Computed values

ZnRuF7 (C2/c) by r²SCAN+rVV10 => D_calc 4.15 g/cc, formation energy with respect to competing phases 23 meV/atom, E_coh per atom 3.76 eV/atom
NiP2Se7 (No. 2) by r²SCAN+rVV10 => D_calc 4.50 g/cc, formation energy with respect to competing phases 57 meV/atom, E_coh per atom 3.19 eV/atom
CuTiSbS4 (No. 62) by r²SCAN+rVV10 => D_calc 4.26 g/cc, formation energy with respect to competing phases 49 meV/atom, E_coh per atom 4.25 eV/atom, total DOS at the Fermi energy 0.07 per eV per atom
TlPb2BiO4 (No. 31) by r²SCAN+rVV10 => D_calc 9.51 g/cc, formation energy with respect to competing phases 10 meV/atom, E_coh per atom 3.99 eV/atom
YCr2As3 (No. 194) by r²SCAN+rVV10 => D_calc 6.11 g/cc, formation energy with respect to competing phases 48 meV/atom, E_coh per atom 4.34 eV/atom, total DOS at the Fermi energy 0.12 per eV per atom
NdZr3Ta2 (No. 11) by r2SCAN => D_calc 9.17 g/cc, formation energy with respect to competing phases 78 meV/atom, total DOS at the Fermi energy 1.09 per eV per atom
ScSi3N5 (No. 11) by r2SCAN => D_calc 3.23 g/cc, formation energy with respect to competing phases 72 meV/atom, E_coh per atom 6.07 eV/atom
Mn2Al9 (No. 12) by r2SCAN => D_calc 3.58 g/cc, formation energy with respect to competing phases 29 meV/atom, E_coh per atom 3.66 eV/atom, total DOS at the Fermi energy 0.39 per eV per atom